LDA predicts that MoP [I4₁md, No. 109] (remark: doubtful: it includes the strain energy of another functional's geometry) has an enthalpy of formation of -0.72 eV per atom.

r²SCAN+rVV10 predicts that Rb2NiBr5 [I4mm] has a calculated electronic band gap of 0.61 eV.

r2SCAN predicts that Ti₈N₃O [C2/m, No. 12] has an a of 9.542 Å, a unit-cell parameter b of 5.967 Å and a cell parameter along the c axis of 7.029 Å.

r2SCAN gives Au9Cu [P2/m] a density of states within about 0.4 eV of the Fermi energy of 0.259 states/eV per atom.

SevenNet-l3i5 (machine-learned potential) predicts that Na₂AgAsS₄ [I4̄, No. 82] has a C44 of 8.08 GPa, a Voigt-Reuss-Hill Poisson ratio ν_VRH of 0.343, a longitudinal acoustic velocity (polycrystalline average) of 3.309 km s⁻¹, an aggregate shear-wave velocity VS of 1.618 km s⁻¹ and an elastic-constant Debye temperature TD of 188.2 K.

TM gives Nb3S4 [P63/m] a density of states within about 0.4 eV of the Fermi energy of 0.441 states/eV per atom.

HSE06 predicts that TaVMoC₂(112̄0) surface [R3m, No. 160] (film thickness 7.6 Å) (remark: doubtful: it includes the strain energy of another functional's geometry) has a surface energy σ of 3.24 J/m².

LDA predicts that TiMnRuSn(110) surface [F4̄3m, No. 216] (film thickness 8.7 Å) (remark: doubtful: it includes the strain energy of another functional's geometry) has a surface energy σ of 2.10 J/m².

r2SCAN gives YCo₂Si₂(100) surface [I4/mmm, No. 139] (film thickness 7.7 Å) a mean nearest-neighbour distance of 2.359 Å, a height difference between the highest and lowest nuclei in the film of 6.032 Å and a shortest interatomic distance of 2.192 Å.

HSE06 predicts that a neutral Ge-on-Se antisite (next to 2 Ge and 1 Sn) in SnGeSe2 [P21/c] (32-atom cell, from the pure elements) (remark: doubtful: it includes the strain energy of another functional's geometry) has an energy of formation of 2.38 eV.

HSEsol gives a thin (110)-oriented layer of TiAuZn₂ (slab thickness of about 9 Å) a density of states within about 0.2 eV of the Fermi energy of 0.407 states/eV per atom.

r2SCAN gives neutral H in an interstitial position in Hf₂V₂C₃N [Pmmm, No. 47] (supercell of 32 atoms) a largest host-atom relaxation distance of 0.362 Å.